Computed values

| formula | space group | method | result |
|---|---|---|---|
| Mn2Al3Si3O11(OH)3 | P21/m, No. 11 | r2SCAN | E_form -2.61 eV per atom |
| zircon-type lutetium orthovanadate | - | r2SCAN | highest phonon frequency as q → 0 including the nonanalytic term 972 1/cm |